We ran r2SCAN+rVV10 on rev-vdW-DF2 geometries on an ordered monolayer of the carboxylic acid C12H24O2 (R-COOH → RCOO* + ½ H2, R = undecyl) on clean Ru(0001) single-crystal surface (surface density 3.97 molecules per nm², 1 in each cell) (remark: not checked against measurements) and found that its reaction energy per molecule (from the uncoated surface and the gas, negative if favourable) is -2.30 eV and its work function of the uncoated surface is 5.17 eV.
When the isolated neutral Pd–Os diatomic system (lowest-energy state found, zero impact parameter, as a function of c.m. collision energy) is calculated with scalar-relativistic MP2 (remark: not checked against measurements; lacks spin-orbit coupling, which matters here; less sure, as one determinant describes the pair poorly), the distance of closest approach (at 1 eV) is 1.902 Å, the distance of closest approach (at 3 eV) is 1.816 Å and the distance of closest approach (at 10 eV) is 1.632 Å.
When the reaction GeH4(g) + Cl* → GeH3* + HCl(g) (exchange with a surface group; the two bonds swap partners) at a surface Si atom on Si(111) covered with adsorbed chlorine (A_cell = 1.15 nm²) is calculated with r2SCAN+rVV10, the length of the new Ge-Si bond in the product is 2.42 Å.
When a Ga atom (bonded to 4 O; 3.71 Å from the defect) at an O vacancy holding one H (charge +1; as H on metal; the missing O was bonded to 3 In; nearest metals In at 2.0 Å, In at 2.3 Å, In at 2.5 Å, Zn at 3.6 Å and In at 3.7 Å) in amorphous phase of In-Ga-Zn-O with 3:1:2 cation stoichiometry is calculated with LAK on r2SCAN geometries (remark: such values missed their lab check; a learned potential made the glass), the quadrupole coupling C_Q of ⁷¹Ga is 11.5 MHz.
When thermal atomic layer deposition of rhodium from Rh(cod)Cp and CH₃CH₂OH on the Rh(111) surface (doses: 10 Pa for 2 s then 100 Pa for 10 s, with 5 s purges, cod: 1,5-cyclooctadiene) is calculated with a mean-field microkinetic model on rev-vdW-DF2 (worse than guessing on published processes) (remark: this model missed its lab check; the model has no sink for the precursor's carbon, so any that stays limits growth; no growth of Rh, with solid C favoured; that may be false, as this functional puts deposition too far uphill), the net Rh growth per cycle (100 °C) is 0.00 atoms/nm², the net Rh growth per cycle (200 °C) is 0.00 atoms/nm², the net Rh growth per cycle (300 °C) is 0.00 atoms/nm² and the net Rh growth per cycle (400 °C) is 0.00 atoms/nm².
When Cu substituting for one Si atom at a depth of 0.5 Å in Si-terminated tetragonal MoSi₂(112) is calculated with RPBE on rescaled rev-vdW-DF2 geometries (remark: the same calculation in rev-vdW-DF2 missed its lab check on pure metals), the substitution energy (Cu taken from solid Cu, Si returned to solid Si) is 0.36 eV and the segregation energy (from the like site 4.4 Å deep, negative if this site is favored) is -1.36 eV.
When Y on Mo's site at the coherent twin boundary on (112) in Mo [Im-3m] is calculated with DFT-r2SCAN (remark: not checked against measurements), the segregation energy (on the site nearest the fault plane, negative if bound) is -0.199 eV and the segregation energy (on the lowest site near the fault, negative if bound) is -0.227 eV.
We ran DFT-r2SCAN on a Ga atom (bonded to 4 O; to 5 O without the defect; 3.08 Å from the defect) at an O vacancy holding one H (charge -1; as H on metal; the missing O was bonded to 2 In and 1 Ga; nearest metals In at 1.4 Å, In at 2.1 Å, Ga at 2.7 Å, Ga at 3.2 Å and Zn at 3.2 Å) in underdense amorphous InGaZnO₄ of density 5.53 g/cm³ (remark: not checked against measurements; a learned potential made the glass; it may ionize in a larger cell; metals trap two of the electrons, and in HSE06 such forms are almost never as stable as charge +1; without the cell's charged background, about 0.2 eV higher per unit of positive charge; with the core hole its sign may differ) and found that its initial-state Ga 1s binding-energy shift (relative to its element's mean in the defect-free film) is -0.59 eV and its initial-state Ga 1s binding-energy shift (relative to the same atom without the defect) is 0.05 eV.
We ran rev-vdW-DF2 on the reaction Ti(N(CH3)2)3Cp(g) + 2 SiH2I2(g) → TiSi2(s) + CpH(g) + 3 CH3NCH2(g) + H2(g) + 4 HI(g) (remark: this method missed its lab check, putting depositions too far uphill) and found that its electronic reaction energy is 6.55 eV, its reaction free energy with each gas at 1 bar (200 °C) is 1.90 eV, its reaction free energy with each gas at 1 bar (300 °C) is 1.07 eV and its reaction free energy with each gas at 1 bar (400 °C) is 0.24 eV.
When the isolated neutral Xe–Pb diatomic system (ΔE = E_pair − ΣE_atom, lowest electronic state identified) is calculated with scalar-relativistic LDA (remark: not checked against measurements; lacks spin-orbit coupling, which matters here), the interaction energy (2 Å apart) is 8.926 eV, the interaction energy (2.2 Å apart) is 4.068 eV, the interaction energy (2.4 Å apart) is 1.627 eV, the interaction energy (2.6 Å apart) is 0.442 eV, the interaction energy (2.8 Å apart) is -0.090 eV and the interaction energy (3 Å apart) is -0.290 eV.
When OH/PtSi(011), Si-terminated (axes b < a < c) (slab cell with a surface area of 1.58 nm²) is calculated with optB88-vdW//rev-vdW-DF2 (remark: not checked against measurements; the surface itself rearranges; lies above a mixture of thinner and denser layers in rev-vdW-DF2), the mean formation energy per adsorbate (7.6 per nm², against H2O(g) and H2(g)) is -1.22 eV and the mean formation energy per adsorbate (10.1 per nm², against H2O(g) and H2(g)) is -1.08 eV.
We ran DFT-PBEsol on the band of the torsion of CH3 bonded to Si (mixed with the motion of the slab's own bonds; 2 modes per cell) at the reacting site after the step O-H* + SiMe3(NMe2) → O-SiMe3* + HNMe2 on hydroxylated MgO(111), with 13.1 bridging OH per nm² (0.9 nm² per periodic cell) (remark: not checked against measurements; the product may have lower forms; less sure, as it couples to atoms that were held; rough, from few k-points) and found that its infrared intensity (per cell, summed over both in-plane directions) is 24 km/mol.
When gaseous HiPr-amd (10 Pa in 100 Pa of N2, HiPr-amd: N,N'-diisopropylacetamidine) is calculated with unimolecular rate theory on PBE0-D3(BJ) (remark: the same calculation in ωB97M-V missed its lab check on main-group rates; faster routes may be missing), the log10 of the total one-step unimolecular decomposition rate in s⁻¹ (100 °C) is -17.6, the log10 of the total one-step unimolecular decomposition rate in s⁻¹ (200 °C) is -11.1, the log10 of the total one-step unimolecular decomposition rate in s⁻¹ (300 °C) is -6.7, the log10 of the total one-step unimolecular decomposition rate in s⁻¹ (400 °C) is -3.0 and the temperature at which the total one-step unimolecular decomposition rate reaches 0.01 s⁻¹ is 430 °C.
When the 16-formula-unit anatase TiO₂ cell containing 1 La_Ti and 1 F_O (zero-stress geometry in Pm, lowest-energy atomic arrangement found, directions of the perfect anatase cell, taking a ≤ b) is calculated with DFT-PBEsol (remark: the same calculation in r2SCAN+rVV10 missed its lab check; the cell is polar, so this may be a frozen ferroelectric's response), the soft-mode frequency along a is 232 cm-1, the soft-mode frequency along b is 238 cm-1, the soft-mode frequency along c is 298 cm-1, the soft-mode share of the ionic permittivity along a is 0.30, the soft-mode share of the ionic permittivity along b is 0.39 and the soft-mode share of the ionic permittivity along c is 0.32.
We ran CCSD(T)//ωB97X-D3(BJ) on the abstraction reaction SiH₂Cl₂ + SiH₃ → SiH₂Cl + SiH₃Cl in the gas phase and found that its reaction enthalpy at 298 K is 8.8 kJ/mol.
When [SeO₂(OH)]⁻ = [SeO₃]²⁻ + H⁺ (aqueous) is calculated with PBE0-D3(BJ)/SMD//B3LYP-D4 with 12 explicit outer waters (remark: the same calculation in ωB97M-V/SMD missed its lab check; the method's mean absolute error on like measurements is 2.2 log units), the pKa at 25 °C is 7.5.
We ran HSE06-D3//r2SCAN+rVV10 on CF₂ adsorbed on amorphous SiO₂ (F: 4.1 nm⁻²) (not dissociated, surface concentration 0.69E14 cm-2) (remark: not checked against measurements; one small patch, and a learned potential made the glass; the surface is metastable, as it has a lower form; at best metastable, as a reacted form is lower in r2SCAN+rVV10) and found that its adsorption energy (negative if bound) is -0.26 eV.
We ran a mean-field microkinetic model on optB88-vdW//rev-vdW-DF2 (worse than guessing on published processes) on thermal ALD of iridium on Ir(111) from (methylcyclopentadienyl)(1,3-cyclohexadiene)iridium with consecutive O₂ and H₂ pulses (doses: 10 Pa for 2 s then 100 Pa for 10 s then 100 Pa for 10 s, with 5 s purges, chd: 1,3-cyclohexadiene) (remark: this model missed its lab check; the model has no sink for the precursor's carbon, so any that stays limits growth; self-limited growth; not yet steady) and found that its net Ir growth per cycle (100 °C) is 0.66 atoms/nm².
When a Ru atom (bonded to 10 C) of intact adsorbed Ru(EtCp)2 on bare monoclinic HfO2(-111) (coverage 0.76 per nm²) is calculated with r2SCAN ΔSCF on r2SCAN+rVV10 geometries (remark: its lab check passed, but had no case like this; its calibration, in a metal, may not carry over; less sure for a transition metal in a compound), the core-level Ru 3d5/2 binding energy (from the vacuum level of the adsorbate-free surface, calibrated to one measured line) is 285.62 eV.
We ran DFT-r2SCAN on polar orthorhombic (Pca2_1) ZrO₂, La on 6.25% of cation sites, Ce on 3.12% of cation sites, compensating O vacancies on 1.56% of O sites (no applied stress, random alloy modelled by one Zr₂₉La₂CeO₆₃ SQS, single-domain, axis convention: 1 the longest axis, 3 parallel to P on the fluorite-referenced branch) (remark: not checked against measurements) and found that its piezoelectric constant d33 is -2.3 pm/V, its piezoelectric constant d31 is -2.9 pm/V, its piezoelectric constant d32 is -3.1 pm/V, its piezoelectric constant d15 is -4.1 pm/V, its piezoelectric constant d24 is 9.3 pm/V and its piezoelectric constant d33,f of a clamped film (along c) is -4.17 pm/V.
We ran harmonic transition-state theory on RPBE//rev-vdW-DF2 on the reaction Ru(CH3NC(CH3)NCH2)* → Ru* + CH3NC(CH3)NCH2* on Ru/Si-terminated CsCl-type RuSi(110) (remark: the saddle is mainly another motion than the bond's breaking) and found that its log10 of the forward rate constant in s⁻¹ (200 °C) is 0.3, its log10 of the forward rate constant in s⁻¹ (300 °C) is 2.7, its log10 of the forward rate constant in s⁻¹ (400 °C) is 4.4 and its log10 of the backward rate constant in s⁻¹ (300 °C, per site at unit coverages) is 6.0.
When fragmentation of a free CoCl molecule into Co⁺ + Cl⁻ by inelastic electron scattering is calculated with ωB97M-V//ωB97X-D3(BJ) (remark: not checked against measurements; the double hybrid and the other functionals disagree), the thermochemical threshold energy at 0 K is 7.83 eV.
We ran optB88-vdW//rev-vdW-DF2 on the reaction Ta(CH3O)5(g) + Si2Cl6(g) → TaSi2(s) + 5 CO(g) + 9/2 H2(g) + 6 HCl(g) (remark: this method missed its lab check, putting depositions too far uphill) and found that its electronic reaction energy is 15.21 eV, its reaction free energy with each gas at 1 bar (200 °C) is 4.75 eV, its reaction free energy with each gas at 1 bar (300 °C) is 2.96 eV and its reaction free energy with each gas at 1 bar (400 °C) is 1.17 eV.
When the isolated neutral Na–Ni diatomic system (energy: CM frame, scattering: classical, potential: repulsive part, state: lowest found) is calculated with scalar-relativistic PBE0 (remark: not checked against measurements), the momentum-transfer cross section (at 100 eV) is 2.67 Å², the momentum-transfer cross section (at 300 eV) is 1.54 Å², the momentum-transfer cross section (at 1000 eV) is 0.728 Å² and the momentum-transfer cross section (at 3000 eV) is 0.337 Å².